Calculated properties

When AgPb4O4Cl (P4/n) is calculated with r2SCAN+rVV10, the highest lattice vibrational frequency is 559 cm⁻¹, the ⟨ωph⟩ is 199 cm⁻¹, the Debye temperature ΘD based on the mean phonon frequency ⟨ω⟩ is 381 K, the largest gap in the vibrational density of states (VDOS) is 50 cm⁻¹, the zero-point energy is 37.0 meV per atom and the isochoric specific heat capacity (298 K) is 0.216 J/(g K). We ran r²SCAN on orthorhombic Ni4B3 and found that its highest lattice vibrational frequency is 791 cm⁻¹, its ⟨ωph⟩ is 353 cm⁻¹, its Debye temperature ΘD based on the mean phonon frequency ⟨ω⟩ is 678 K, its largest gap in the vibrational density of states (VDOS) is 43 cm⁻¹, its zero-point energy is 65.7 meV per atom and its isochoric specific heat capacity (298 K) is 0.504 J/(g K). We ran r²SCAN on ordered Sr0.5Ca0.5O2 (C2) and found that its highest lattice vibrational frequency is 886 cm⁻¹, its maximum longitudinal phonon frequency at the Gamma point is 886 cm⁻¹, its ⟨ωph⟩ is 310 cm⁻¹, its Debye temperature ΘD based on the mean phonon frequency ⟨ω⟩ is 595 K, its largest gap in the vibrational density of states (VDOS) is 399 cm⁻¹ and its zero-point energy is 57.7 meV per atom. We ran r²SCAN on Y2HfS5 (Pnma) and found that its highest lattice vibrational frequency is 367 cm⁻¹, its maximum longitudinal phonon frequency at the Gamma point is 367 cm⁻¹, its ⟨ωph⟩ is 206 cm⁻¹, its Debye temperature ΘD based on the mean phonon frequency ⟨ω⟩ is 396 K, its largest gap in the vibrational density of states (VDOS) is 0 cm⁻¹ and its zero-point energy is 38.4 meV per atom. We ran r²SCAN on Lu2Cu2O5 (Pna21) and found that its highest lattice vibrational frequency is 642 cm⁻¹, its ⟨ωph⟩ is 310 cm⁻¹, its Debye temperature ΘD based on the mean phonon frequency ⟨ω⟩ is 595 K, its largest gap in the vibrational density of states (VDOS) is 30 cm⁻¹, its zero-point energy is 57.7 meV per atom and its isochoric specific heat capacity (298 K) is 0.326 J/(g K). We ran r²SCAN on YTiSbO6 (P-31c) and found that its highest lattice vibrational frequency is 731 cm⁻¹, its maximum longitudinal phonon frequency at the Gamma point is 731 cm⁻¹, its ⟨ωph⟩ is 379 cm⁻¹, its Debye temperature ΘD based on the mean phonon frequency ⟨ω⟩ is 727 K, its largest gap in the vibrational density of states (VDOS) is 15 cm⁻¹ and its zero-point energy is 70.4 meV per atom. We ran r²SCAN on BiAl(BO3)2 (C2) and found that its highest lattice vibrational frequency is 1492 cm⁻¹, its maximum longitudinal phonon frequency at the Gamma point is 1492 cm⁻¹, its ⟨ωph⟩ is 541 cm⁻¹, its Debye temperature ΘD based on the mean phonon frequency ⟨ω⟩ is 1038 K, its largest gap in the vibrational density of states (VDOS) is 150 cm⁻¹ and its zero-point energy is 100.6 meV per atom. When ZrSnS3 (Pnma) is calculated with r2SCAN+rVV10, the highest lattice vibrational frequency is 339 cm⁻¹, the maximum longitudinal phonon frequency at the Gamma point is 339 cm⁻¹, the ⟨ωph⟩ is 192 cm⁻¹, the Debye temperature ΘD based on the mean phonon frequency ⟨ω⟩ is 368 K, the largest gap in the vibrational density of states (VDOS) is 0 cm⁻¹ and the zero-point energy is 35.7 meV per atom.